Calculated properties

We ran LDA (VWN) on ordered NiAl0.5Ga0.5 [P4/mmm] and found that its computed band gap is 0.00 eV.